Compound  Space group  System  Theory  Result
Zn2GaSbO6  R3  -  DFT-r2SCAN  static dielectric constant 16.1
Na5Eu4Si4O16F  I-4  T/K = 300  DFT-r2SCAN  lattice thermal conductivity 1.0 W m-1 K-1; kL (no isotope scattering) 1.0 W m-1 K-1; κL at 100 nm grain size 0.98 W m-1 K-1; lattice contribution to the thermal diffusivity 0.41 mm²/s; CV per unit volume 2.48 MJ/(m³ K); anharmonic phonon line width in % of frequency (heat-capacity-weighted average) 5.5
ferric hypophosphite  R-3  -  r2SCAN+rVV10 and HSE06  band center of the strongest IR absorption 1050 1/cm; intensity of the strongest infrared line 2141 km/mol; sum of infrared (IR) band intensities 8649 km/mol; ωLO,max 2508 1/cm
RbSmTe2  R-3m  -  r2SCAN+rVV10 and r2SCAN  average LO phonon energy 19 meV